Crystal, System, Method, Remark, C_Q(¹⁷O) [MHz], Electric field gradient asymmetry parameter
InGaZnO4 (amorphous), "O atom (bonded to 2 In, 1 Ga and 1 Zn; 2.91 Å from the defect) at an O vacancy (charge 0; the missing O was bonded to 1 In, 1 Ga and 1 Zn; nearest metals Zn at 1.6 Å, Ga at 1.9 Å, In at 1.9 Å, Ga at 2.6 Å and Ga at 3.0 Å)", r2SCAN meta-GGA, such values missed their lab check; a learned potential made the glass, -1.38, 0.52
amorphous In-Ga-Zn oxide (In:Ga:Zn = 1:3:2), "O atom (bonded to 2 In and 1 Ga; 2.78 Å from the defect) at an O vacancy holding one H (charge +1; as H on metal; the missing O was bonded to 1 In, 1 Ga and 1 Zn; nearest metals Zn at 1.7 Å, Ga at 2.0 Å, In at 2.6 Å, Ga at 3.1 Å and Ga at 3.2 Å)", r2SCAN meta-GGA, such values missed their lab check; a learned potential made the glass, 5.58, 0.84